{"compound": "ZrSSe", "space_group": "P3m1, no. 156", "system": "2D sheet, 3 layers thick", "method": "GLLB-SC", "hole effective mass (harmonic mean over directions) [m₀]": 0.270}
{"compound": "NaLi2Sb", "space_group": "P6_3mc, no. 186", "method": "WC", "hole effective mass (harmonic mean over directions) [m₀]": 0.382}
{"compound": "GeWO5", "space_group": "Cm, no. 8", "method": "r2SCAN", "remark": "doubtful", "hole effective mass (harmonic mean over directions) [m₀]": 3.264}
{"compound": "BN", "space_group": "P-6m2, no. 187", "system": "2D sheet, 2 layers thick", "method": "PBEsol", "hole effective mass (harmonic mean over directions) [m₀]": 1.298}
{"compound": "WMo2S3Se3", "space_group": "Cm, no. 8", "system": "2D sheet, 1 layer thick", "method": "LDA", "hole effective mass (harmonic mean over directions) [m₀]": 0.597}
{"compound": "ScAlN2", "space_group": "Cm", "method": "optB86b-vdW", "hole effective mass (harmonic mean over directions) [m₀]": 0.483}
{"compound": "HfTiN2Br2", "space_group": "P2_1/m, no. 11", "method": "LDA", "remark": "doubtful", "hole effective mass (harmonic mean over directions) [m₀]": 0.446}
{"compound": "Sc3AlInN5", "space_group": "Imm2, no. 44", "method": "PBEsol", "hole effective mass (harmonic mean over directions) [m₀]": 0.467, "excess enthalpy over a mechanical mixture of Immm Sc3In2N5 and Immm Sc3Al2N5 [meV/atom]": 34.92}
{"compound": "Hf2ZrS2Se4", "space_group": "Cm, no. 8", "method": "optB88-vdW", "hole effective mass (harmonic mean over directions) [m₀]": 0.346}
{"compound": "ZnCl2", "space_group": "Pna2_1, no. 33", "method": "PBEsol", "hole effective mass (harmonic mean over directions) [m₀]": 1.355}
{"compound": "CsPbCl2F", "space_group": "Cmmm, no. 65", "method": "PBEsol+D3(BJ)", "hole effective mass (harmonic mean over directions) [m₀]": 0.265}
{"compound": "AgSO3F", "space_group": "C2/m, no. 12", "method": "PBE+D3(BJ)", "remark": "doubtful", "hole effective mass (harmonic mean over directions) [m₀]": 4.342}